Computed values

We ran DFT (r2SCAN) on CaY<sub>5</sub>Se<sub>6</sub> (space group C2/m, #12) and found that its plasma frequency ω<sub>p</sub> is 4.41 eV, its rms band velocity at the Fermi level is 6.48 ×10⁵ m/s, its ρ·λ is 17.7 ×10⁻¹⁶ Ω m², its minimum plasma energy ħω_p is 4.01 eV, its ω<sub>p</sub>,max is 4.82 eV and its resistivity scaling figure of merit ρλ for the best axis is 15.3 ×10⁻¹⁶ Ω m².

We ran DFT (r2SCAN) on Ni<sub>2</sub>PtIn (space group I4/mmm, #139) and found that its formation energy per atom is -0.19 eV atom⁻¹.

When AgAuAl<sub>2</sub>Te<sub>4</sub> (space group I-4, #82) is calculated with r²SCAN+rVV10, the Pugh ratio (K/G) is 2.93, the longitudinal wave speed c<sub>L</sub> is 3.62 km/s, the shear wave velocity is 1.75 km/s, the mean acoustic wave velocity is 1.97 km/s, the Θ<sub>D</sub> is 189 K and the κ<sub>L</sub>,min is 0.41 W/(m K).

When PuCu<sub>2</sub>Si<sub>2</sub> (space group I4/mmm, #139) is calculated with DFT (r2SCAN), the Pu 6d electron count per atom (filled states) is 2.8, the occupied Pu 6d band center relative to the Fermi level is -3.62 eV, the Pu 5f electron count per atom (filled states) is 5.3, the occupied Pu 5f band center relative to the Fermi level is -1.13 eV, the Cu 3d electron count per atom (filled states) is 9.7 and the occupied Cu 3d band center relative to the Fermi level is -3.82 eV.

We ran DFT (r2SCAN) on ScPd6Al (space group P4/mmm) and found that its real part of the dielectric constant at a wavelength of 633 nm is 7.8 and its absorptive part ε<sub>2</sub> of the complex permittivity for 633 nm light is 29.

We ran DFT (r2SCAN) on K<sub>3</sub>ZnF<sub>6</sub> (space group P2<sub>1</sub>/c, #14) and found that its average Bader charge of K is 0.90 e, its average Bader charge of Zn is 1.72 e and its average Bader charge of F is -0.74 e.

When BaCaMoF7 (space group P21/c) is calculated with r²SCAN+U, the on-site magnetic moment m_Mo is 1.73 Bohr magnetons.

When columbite-type NiV<sub>2</sub>O<sub>6</sub> is calculated with r²SCAN+U shifted to the HSE06 gap, the long-wavelength refractive index is 2.63, the high-frequency relative permittivity is 6.93, the index of refraction at 589 nm is 2.84, the optical birefringence (λ → ∞) is 0.214, the optical birefringence at 589 nm is 0.277 and the constringence is 9.6.